HSE run on zinc-blende GeSi (F-43m, cubic), Pt at an interstitial site, ordered host, defect in charge state 0 (remark: from a small supercell, whose images affect the defect strongly; rough, as an atom is too loosely held to be harmonic) finished: Pt self-force constant along the softest principal axis = 1.8 eV/Å², middle eigenvalue of the on-site force-constant matrix of Pt = 9.9 eV/Å², Pt self-force constant along the stiffest principal axis = 9.9 eV/Å²